Calculated properties

We ran SevenNet-0 (machine-learned potential) on the point defect V_Mg^{0} in magnesium aluminate (MgAl2O4) (Imma) (relative to the pure elements, supercell of 28 atoms) and found that its formation energy is 8.3 eV.
We ran PBE on a neutral As vacancy in Nb2AsP (Imm2) (under +2% of biaxial strain in the (001) plane ({001} on the underlying tetragonal axes), 36-atom cell, from the pure elements) and found that its formation energy is 3.9 eV.
When the point defect S_Se^{0} (site 2 of 7) in ordered SnS0.25Se1.75 (Pm) (relative to the pure elements, supercell of 24 atoms) is calculated with r²SCAN+rVV10 (remark: doubtful: it includes the strain energy of another functional's geometry), the formation energy is -0.2 eV.
When the point defect V_Hf^{0} (site 1 of 2) in ordered Hf0.75Zr0.25O2 (Pmm2) (relative to the pure elements, supercell of 24 atoms) is calculated with PBEsol (remark: doubtful), the formation energy is 16.6 eV.
When the point defect V_K^{0} in KPd2O3 (R-3m) (relative to the pure elements, supercell of 24 atoms) is calculated with SevenNet-l3i5 (machine-learned potential), the formation energy is 3.1 eV.
We ran r2SCAN on a neutral Ni vacancy (site 1 of 3) in CoNi3Si4 (Pm) (32-atom cell, from the pure elements) (remark: doubtful: it includes the strain energy of another functional's geometry) and found that its formation energy is 2.2 eV.
We ran MACE-MPA-0+D3(BJ) (machine-learned potential) on the point defect Zr_i^{0} in zirconium pentatelluride (ZrTe5) (Cmcm) (supercell size: 36 atoms, chemical potential limit: Te-rich) and found that its formation energy is 2.5 eV.
We ran LDA on a neutral Sb-on-Te antisite (6-fold site) in GeSb2Se2Te2 (R3m) (28-atom cell, from the pure elements) (remark: doubtful: it includes the strain energy of another functional's geometry) and found that its formation energy is -0.4 eV.
When a neutral Te-on-In antisite in InBTeF4 (F-43m) (28-atom cell, from the pure elements) is calculated with PET-MAD-S 1.6 (machine-learned potential), the formation energy is 1.2 eV.
When the point defect V_Sn^{0} in Zr2CSn MAX phase (P6_3/mmc) (relative to the pure elements, supercell of 32 atoms) is calculated with PBE (remark: doubtful: it includes the strain energy of another functional's geometry), the formation energy is 2.3 eV.
We ran r2SCAN on the point defect Al_Cu^{0} in AlCu (C2/m) (supercell size: 36 atoms, chemical potential limit: Al-rich) (remark: doubtful: it includes the strain energy of another functional's geometry) and found that its formation energy is -0.5 eV.
We ran PBE on the point defect O_i^{0} in Hg2ZnTe3 (C2) (relative to the pure elements, supercell of 24 atoms) and found that its formation energy is -0.9 eV.
When a neutral N vacancy (next to 2 Hf, 2 Nb and 2 Zr) in Hf2Zr3NbN6 (P2/m) (24-atom cell, from the pure elements) is calculated with PBEsol, the formation energy is 2.9 eV.
When the point defect N_i^{0} in CoNiSi4 (Pmmn) (relative to the pure elements, supercell of 24 atoms) is calculated with rSCAN (remark: doubtful: it includes the strain energy of another functional's geometry), the formation energy is 1.8 eV.
When a neutral Ru-on-B antisite in ThRu3B2 (P6/mmm) (36-atom cell, from the pure elements) is calculated with PET-OMat-S (machine-learned potential), the formation energy is 3.6 eV.
When the point defect V_O^{0} (site 2 of 4) in LaYNb2O8 (C2) (relative to the pure elements, supercell of 24 atoms) is calculated with PBEsol, the formation energy is 5.8 eV.
We ran PBEsol on the point defect V_Ba^{0} (7-fold site) in Ba7Ga4As9 (Pmmn) (relative to the pure elements, supercell of 40 atoms) (remark: doubtful) and found that its formation energy is 4.3 eV.
When the point defect V_Co^{0} (site 1 of 2) in TiMoCo6 (P-6m2) (relative to the pure elements, supercell of 24 atoms) is calculated with AM05 (remark: doubtful: it includes the strain energy of another functional's geometry), the formation energy is 2.3 eV.
When the point defect V_Sc^{0} in ordered Sc0.5In0.5N (R-3m) (relative to the pure elements, supercell of 32 atoms) is calculated with PET-OMat-S (machine-learned potential), the formation energy is 8.6 eV.
We ran PET-OMat-S (machine-learned potential) on the point defect Fe_Ni^{0} in FeNiB2 (C2/m) (relative to the pure elements, supercell of 24 atoms) and found that its formation energy is -0.3 eV.
We ran PET-OMat-S (machine-learned potential) on the point defect Mo_Nb^{0} in NbMoS2Se2 (P-6m2) (relative to the pure elements, supercell of 24 atoms) (remark: doubtful: it includes the strain energy of another functional's geometry) and found that its formation energy is 0.4 eV.
When a neutral Cr vacancy in LiCrAsBr (P3m1) (36-atom cell, from the pure elements) is calculated with PET-OMat-S (machine-learned potential), the formation energy is 0.9 eV.
When a neutral C vacancy (next to 1 Ge and 3 Si) in GeSiC2 (P3m1) (under -1% of biaxial strain in the (0001) plane, 32-atom cell, from the pure elements) is calculated with MACE-MPA-0 (machine-learned potential), the formation energy is 2.9 eV.
When the point defect S_Se^{0} (site 1 of 2) in ordered PtS0.5SeTe0.5 (P3m1) (relative to the pure elements, supercell of 24 atoms) is calculated with PBE+D3(BJ), the formation energy is 0.0 eV.